formula & case & functional & remark & stable charge state at the VBM of amorphous HfO$_{2}$ [e] & q(E$_{F}$ = E$_{CBM}$), a-HfO$_{2}$ [e] \\
\hline
O vacancy with 2 La substituting for 2 neighboring Hf near the a-HfO$_{2}$/a-SiO$_{2}$ interface & distance from interface 1 into the amorphous HfO$_{2}$: 5.5 Å & DFT (r2SCAN) & one site in one model; shallow levels aren't counted; includes a wider rearrangement of the stack & 0.00 & -2 \\